DFT results

## HfZrO4 (Pc), interstitial O, net spin 0 μB at charge +2 and 1 μB at charge +1, in a metastable form at charge +1
HSE results
remark: one charge is never the lowest (negative U); the host also self-traps holes; such energies were too low in their lab check
vertical photoionization energy for hole emission from charge state +2: 5.23 eV

## monoclinic HfO2 (P21/c), vacancy of Hf next to a vacancy of O, on the O site with 3 Hf neighbours at a mean 2.08 Å, net spin 2 μB at charge +2 and 1 μB at charge +1
HISS results
remark: the host also self-traps holes; such values missed their lab check
vertical photoionization energy for hole emission from charge state +2: 2.72 eV

## rutile TiO2 (P42/mnm), W on Ti's site, net spin 0 μB at charge +2 and 1 μB at charge +1
HSE results
remark: depends on the cell's size; such energies were too low in their lab check
vertical electron photoionization energy of the defect in charge state +1: 1.40 eV

## A-lanthanum sesquioxide, Co substitutional on La, total magnetic moment 2 μB for q = -2 and 1 μB for q = -3
HSE results
remark: it has rearranged away from the named sites; a lower electronic state was found; such energies were too low in their lab check
vertical electron photoionization energy of the defect in charge state -3: 1.40 eV

## alpha-quartz SiO2 (P3221), C on Si's site next to a vacancy of O, net spin 0 μB at charge 0 and 1 μB at charge -1, in a metastable form at charge -1
HSE results
remark: such energies were too low in their lab check
vertical electron photoionization energy of the defect in charge state -1: 2.57 eV
classical (Franck-Condon) emission energy for radiative hole capture at charge -1: 5.25 eV